Calculated properties

Q: What does DFT-r2SCAN give for cubic TaHf3N4 (Pm-3m)?
A: The shear modulus of elasticity is 160 GPa and the Young modulus is 406 GPa.